Calculated properties

DFT-PBE run on chalcopyrite ZnGeP₂ (I4̄2d) (remark: the highest of several in any direction) finished: LO phonon at Γ = 380 cm⁻¹
DFT-PBE run on BaMnO₃ (P6₃mc) (remark: the highest of several in any direction) finished: LO phonon at Γ = 653 cm⁻¹
PBE+D3 run on perovskite KMgF₃ (remark: the highest of several) finished: LO phonon at Γ = 543 cm⁻¹
BLYP run on cubic Co₃O₄ (remark: the highest of several) finished: LO phonon at Γ = 572 cm⁻¹
B3LYP run on o-TbMnO₃ (remark: the highest of several in any direction) finished: LO phonon at Γ = 704 cm⁻¹
PBE0 run on kyawthuite (BiSbO₄) (remark: the highest of several in any direction) finished: LO phonon at Γ = 775 cm⁻¹
HSEsol run on wurtzite BeO (remark: the highest of several in any direction) finished: LO phonon at Γ = 1132 cm⁻¹ [measured: zone-centre LO phonon = 32.7 THz, or 1090 cm⁻¹]
PBE+D3 run on GdFeO₃ perovskite (remark: the highest of several in any direction) finished: LO phonon at Γ = 549 cm⁻¹
optB86b-vdW run on InTe (Fm3̄m) (remark: the same as its TO mode, since it is a metal in this method) finished: LO phonon at Γ = 86.7 cm⁻¹
B3LYP run on wittichenite (BiCu₃S₃) (remark: the highest of several in any direction) finished: LO phonon at Γ = 328 cm⁻¹
DFT (r2SCAN) run on CdI2-type ZrSe₂ (remark: the highest of several in any direction) finished: LO phonon at Γ = 260 cm⁻¹
PBE0 run on ilmenite CoTiO₃ (remark: the highest of several in any direction) finished: LO phonon at Γ = 779 cm⁻¹